Calculated properties

Mn2Rh3Sb [#164] by PBEsol -> net magnetization 1.55 μ_B/atom
PdIn [#12] by HSE06 -> cell volume per atom 18.7 Å^3/atom